| crystal | symmetry | case | method | remark | result |
|---|---|---|---|---|---|
| CoRh₂ScB | #123 | Ni(Rh) defect, 1/12 substitution | LDA | - | electronic density of states near the Fermi level (within about 0.4 eV) 0.678 states/eV per atom; spin polarization near E_F -34.15 %; total magnetic moment per cell 4.41 μ_B; largest local spin magnetic moment μ_spin 0.644 μ_B |
| Ca2Pt2GaSn3 | Cm | neutral Ga vacancy, 32-atom cell | PBEsol | - | electronic density of states near the Fermi level (within about 0.4 eV) 0.351 states/eV per atom |
| AlGa₃Se₂S₂ | #156 | V(Al)× defect, periodic cell with 32 atoms | HSE06+D3(BJ) | - | calculated widest DOS gap near the Fermi level E_F 1.234 eV; calculated electronic gap between occupied and empty levels 0.000 eV; largest local spin magnetic moment μ_spin 0.076 μ_B |
| InScS₂ | #194 | (112̄0)-oriented surface, slab thickness = 7.3 Å | AM05 | - | CBM depth below vacuum 2.9 eV |
| IrFe₃ | #166 | - | SevenNet-l3i5 (machine-learned potential) | - | Voigt–Reuss–Hill shear modulus 51.68 GPa; Young's modulus E in the Hill approximation 144.5 GPa; elastic stiffness coefficient c11 370.7 GPa; elastic stiffness coefficient c12 165.4 GPa; elastic stiffness coefficient c13 144.6 GPa; elastic stiffness coefficient c33 484.6 GPa |
| PtTa | #51 | - | BLYP | - | electronic density of states near the Fermi level (within about 0.4 eV) 0.571 states/eV per atom |
| Ti2HgBr4 | C2/m | (010) surface, 3.4 Å film | PBEsol | - | mean nearest-neighbor separation 2.692 Å; z_max − z_min of the slab's atomic positions 3.827 Å; smallest interatomic separation 2.463 Å |
| Pd₂Y₃ | #148 | Sc(Y) defect (10-fold site), 1/18 substitution | PBEsol | - | electronic density of states near the Fermi level (within about 0.4 eV) 1.004 states/eV per atom |
| In₃AgAu₂YCa₂ | #38 | - | r2SCAN+SOC | doubtful: it includes the strain energy of another functional's geometry | heat of formation -0.7 eV per atom |
| Pd₈Si₂S | #12 | (110)-oriented surface, slab thickness = 7.6 Å | r2SCAN | - | calculated energy gap 0.0 eV |
| Al₄CuPd₃La₂ | #115 | Al(Pd)× defect (4-fold site), 30-atom supercell, referenced to the pure elements | SOGGA | doubtful: it includes the strain energy of another functional's geometry | defect formation energy 0.8 eV |
| SnGeSi₄ | #6 | Ga(Si) defect (site 4 of 8), 1/16 substitution | HSE06 | - | calculated widest DOS gap near the Fermi level E_F 0.381 eV; calculated electronic gap between occupied and empty levels 0.000 eV |
| Cu₄YAs₂ | #136 | (100)-oriented surface, slab thickness = 3.7 Å | r2SCAN | - | mean nearest-neighbor separation 2.416 Å; z_max − z_min of the slab's atomic positions 2.576 Å; smallest interatomic separation 2.328 Å |
| Sn₇In₂ | #162 | (101̄0)-oriented surface, slab thickness = 9.9 Å | PBEsol | doubtful: the cells may differ in a second way, such as a distortion that only some of them made, so their differences needn't come from the stated change | electronic density of states near the Fermi level (within about 0.2 eV) 0.463 states/eV per atom |
| rock salt BaO | - | Ge(O) defect, 1/27 substitution | BEEF-vdW | doubtful: it includes the strain energy of another functional's geometry | ΔE_sub 7.7 eV |
| ZnHgBeTe₃ | #44 | (010)-oriented surface, slab thickness = 8.5 Å | sX-LDA | - | calculated direct gap E_g,dir 1.758 eV |